Calculated properties

Crystal & System & Functional & Remark & Result \\
\hline
amorphous InZnO_x (In/Zn = 5/1) & O atom (bonded to 4 In at 2.12 to 2.35 Å), defect-free, melt-quenched sample 7 & HSE06 on r2SCAN geometries & such values missed their lab check; a learned potential made the glass & ¹⁷O C_Q 2.13 MHz \\
low-density a-InGaZnO4 model with ρ = 5.53 g·cm⁻³ & O atom (bonded to 3 Ga; to 1 In and 3 Ga without the defect; 3.71 Å from the defect) at an O vacancy with one H 4.3 Å away (charge +1; as H on metal; the missing O was bonded to 3 Ga and 1 Zn; the metals nearest to the vacant site are Ga at 2.1 Å, Zn at 2.2 Å, Ga at 2.4 Å, Ga at 2.5 Å and Ga at 3.1 Å) & HSE06 on r2SCAN geometries & such values missed their lab check; a learned potential made the glass; the structure isn't a minimum in HSE06 & ¹⁷O C_Q 4.87 MHz \\
amorphous In-Zn oxide (In:Zn = 2:1) & O atom (bonded to 2 In and 2 Zn; to 3 In and 1 Zn without the defect; 1.64 Å from the defect) at an O vacancy (charge +2; the missing O was bonded to 1 In and 3 Zn; nearest metals Zn at 1.9 Å, Zn at 2.3 Å, Zn at 2.4 Å, In at 2.5 Å and In at 3.3 Å) & r2SCAN & such values missed their lab check; a learned potential made the glass & ¹⁷O C_Q -2.61 MHz; asymmetry parameter η of the electric field gradient tensor 0.68 \\
amorphous InGaO_x (In/Ga = 1/2) & O atom (bonded to 3 In and 1 Ga; 2.56 Å from the defect) at an O vacancy (charge +2; the missing O was bonded to 1 In and 2 Ga; nearest metals Ga at 1.8 Å, In at 2.1 Å, Ga at 2.6 Å, Ga at 3.2 Å and In at 3.3 Å) & r2SCAN & such values missed their lab check; a learned potential made the glass; includes a lasting rearrangement of the glass & ¹⁷O C_Q -3.75 MHz; asymmetry parameter η of the electric field gradient tensor 0.68 \\